DFT results

Calculations on triclinic C14H4Se12 (P-1, No. 2) (in the C14H4S12 lattice) with r2SCAN+D3(BJ) yield a me* of 1.71 m₀.
Calculations on β-CuCNS (R3m) with DFT (r2SCAN) yield a me* of 1.55 m₀.